r²SCAN+rVV10 gives W₅Li₂S₁₂ (space group P2) a volumetric mass density of 5.25 g/cm^3, a decomposition energy ΔEd (compound minus competing phases) of 67 meV atom⁻¹ and a cohesive energy (E_coh) of 5.22 eV/atom.
r2SCAN predicts that TaHf₂N₃ (space group I4/mmm) has a volumetric mass density of 14.25 g/cm^3, a decomposition energy ΔEd (compound minus competing phases) of 148 meV atom⁻¹, a cohesive energy (E_coh) of 7.45 eV/atom and a DOS at the Fermi level of 0.32 per eV per atom.
PBEsol gives Au₃W₈Ti₄ (space group I4/mmm) a volumetric mass density of 15.76 g/cm^3, a decomposition energy ΔEd (compound minus competing phases) of 21 meV atom⁻¹ and a DOS at the Fermi level of 0.54 per eV per atom.
r2SCAN gives Cu₄MgSc₅ (space group P4/m) a volumetric mass density of 4.51 g/cm^3, a decomposition energy ΔEd (compound minus competing phases) of 18 meV atom⁻¹, a cohesive energy (E_coh) of 3.95 eV/atom and a DOS at the Fermi level of 0.77 per eV per atom.